Simulation summary

* KGdS₂ in R3̄m, no. 166, (101̄4) surface plane, top layer S, then KGd, from the bulk band edges: r²SCAN+rVV10 electron affinity 2.46 eV
* B-Gd₂O₃, (100) surface plane, top layer GdO, then O, from the bulk band edges: DFT-r2SCAN electron affinity 0.47 eV [expt.: Gd2O3 (Ia-3): electron affinity 2.5 eV]
* NiGa₂O₄ in Imma, no. 74, (001) surface plane, top layer a half layer of Ga₂O₄, then Ga, from the bulk band edges: r²SCAN+U electron affinity 6.20 eV
* KTb₂CuS₄ in Cmcm, no. 63, (011) surface plane, top layer S, then K and Tb, from the bulk band edges: DFT-HSE06 (remark: 4f levels left out) electron affinity 2.80 eV
* ScGaO3 in C2/c, (100) surface, ending in Ga over O, from the bulk band edges: DFT-HSE06 electron affinity 3.47 eV
* MgHfF₆ in Fm3̄m, no. 225, (100) surface plane, top layer a half layer of F, then MgHfF₄, from the bulk band edges: DFT-HSE06 electron affinity 2.24 eV
* triclinic Mg₂V₂O₇, (011̄) surface plane, top layer O, then O, from the bulk band edges: DFT-r2SCAN electron affinity 5.47 eV
* Ba₃ZnNb₂O₉ in P3̄m1, no. 164, (011̄2) surface plane, top layer a half layer of O, then BaNbO, from the bulk band edges: DFT-HSE06 electron affinity 2.14 eV
* OsBr₄ in Pbca, no. 61, (010) surface plane, top layer a half layer of Br, then a half layer of Br and Os, from the bulk band edges: r²SCAN+rVV10 electron affinity 5.86 eV
* Sr6Co(CN2)2N3 in P21212, (010) surface, ending in half a plane of N over C, from the bulk band edges: DFT-HSE06 electron affinity 1.48 eV
* Sr₂GeO₄ in P2₁/c, no. 14, (001) surface plane, top layer SrO, then O, from the bulk band edges: DFT-r2SCAN electron affinity 0.18 eV
* WSi₂O₆ in C2/c, no. 15, (100) surface plane, top layer 2 O, then Si, from the bulk band edges: DFT-HSE06 electron affinity 3.54 eV
* CaMoO4 in I41/amd, (100) surface, ending in O over CaMoO2, from the bulk band edges: DFT-r2SCAN electron affinity 3.95 eV
* hexagonal La₂O₃, (0001) surface plane, top layer O, then La, from the bulk band edges: DFT-r2SCAN electron affinity 1.42 eV [expt.: La2O3 (P-3m1): electron affinity 1.9 eV]
* InAlN₂ in Pna2₁, no. 33, (100) surface plane, top layer InN, then Al, from the bulk band edges: DFT-r2SCAN electron affinity 3.80 eV
* BaMgF₄ in Cmc2₁, no. 36, (010) surface plane, top layer F, then F and Ba, from the bulk band edges: DFT-r2SCAN electron affinity 0.81 eV
* GeSi₇ in P4̄3m, no. 215, (110) surface plane, top layer GeSi₃, then 4 Si, from the bulk band edges: DFT-r2SCAN electron affinity 4.62 eV
* La₃CoAlS₇ in P6₃, no. 173, (101̄0) surface plane, top layer a half layer of Co, then S, from the bulk band edges: DFT-HSE06 electron affinity 3.51 eV
* AgCrF₄ in P2₁/c, no. 14, (100) surface plane, top layer a half layer of Ag, then F, from the bulk band edges: DFT-HSE06 electron affinity 2.64 eV
* CuCrO2 in P63/mmc, (10-11) surface, ending in half a plane of O over half a plane of CuO, half a plane of Cr, half a plane of CuO, half a plane of O and Cr, from the bulk band edges: r²SCAN+U electron affinity 3.16 eV
* BaNd₂CoS₅ in I4/mcm, no. 140, (001) surface plane, top layer a half layer of S, then Nd₂S, from the bulk band edges: DFT-HSE06 (remark: 4f levels left out) electron affinity 4.34 eV
* Mn₂SnS₄ in Cmmm, no. 65, (010) surface plane, top layer Mn₂S₂, then SnS₂, from the bulk band edges: DFT-r2SCAN electron affinity 4.86 eV
* K₆Pb₂O₅ in P1̄, no. 2, (203) surface plane, top layer Pb (out of PbO), then a half layer of K₁₂Pb₂O₈, O (out of PbO) and PbO, from the bulk band edges: DFT-r2SCAN electron affinity 0.86 eV
* Ru₂HfSi in Fm3̄m, no. 225, (100) surface plane, top layer a half layer of Ru, then HfSi, from the bulk band edges: DFT-HSE06 electron affinity 2.24 eV